## SiO2 in R32, no. 155, temperature: 600
Boltzmann equation in r²SCAN results
lattice thermal conductivity (κxx + κyy + κzz)/3 at 600 K in r2SCAN: 2.4 W/mK
smallest principal value of the lattice thermal conductivity tensor at 600 K from the Boltzmann transport equation with r²SCAN: 1.71 W/mK
lattice thermal conductivity anisotropy ratio κ_max/κ_min at 600 K (BTE, r2SCAN): 2.27
mean phonon Γ/ω at 600 K (r2SCAN BTE): 6.90 %
fractional contribution of intermode tunnelling to κph at T = 600 K from the phonon Boltzmann equation in r2SCAN: 28.00 %